Computed values

| Formula | Method | Remark | Segregation energy from its most stable site in bulk Ir (negative if bound) [eV] |
|---|---|---|---|
| Cu GB diffusion in fcc Ir (along the Σ7 (321)[$\bar{1}$11] symmetric tilt GB) | GGA-PBEsol | the same calculation in r2SCAN missed its lab check | -0.16 |